Simulation summary

Task: estimate the r2SCAN+rVV10 result for TiSSe [P3m1, no. 156].
Answer: density of states at the Fermi level 0.124 states/eV per atom

Q: What does AM05 give for BaCaTiNbO$_6$ [P4mm, no. 99] (at 5 GPa)?
A: The density of states at the Fermi level is 0.205 states/eV per atom.

Q: What does DFT (PBEsol) give for trichromium silicide [Pm$\bar{3}$n, no. 223]?
A: The density of states at the Fermi level is 0.724 states/eV per atom.

Task: estimate the PBE+D3(BJ) result for SnSSe [P$\bar{3}$m1, no. 164].
Answer: density of states at the Fermi level 0.427 states/eV per atom